Computed values

Zr₃PtS₄Se₄ (#156)
functional: rVV10
remark: doubtful: the cell and its end members may not have kept one structure
ΔE_mix vs. P3m1 PtSSe and P3m1 ZrSSe: 69.94 meV atom⁻¹